LAK predicts that B2 CuZn (r²SCAN geometry) has a resistivity–mean free path product, constant-λ approximation of 7.18 ×10⁻¹⁶ Ω m².

harmonic transition-state theory on optB88-vdW//rev-vdW-DF2 predicts that H-H bond scission in adsorbed H₂ to give 2 H* on Ru(0001) precovered by 7.9 O nm⁻² (supercell area of 1.02 nm²) (remark: the same calculation in rev-vdW-DF2 missed its lab check on clean surfaces' barriers) has a log10(k1/s⁻¹), forward step, T = 200 °C of 11.4, a log10(k1/s⁻¹), forward step, T = 300 °C of 11.6, a log10(k1/s⁻¹), forward step, T = 400 °C of 11.8, a log10 of the backward rate constant in site⁻¹ s⁻¹ at 300 °C and unit coverages of 11.6 and a log10 of the reactive uptake coefficient at 300 °C, excluding site blocking by the layer of -1.2.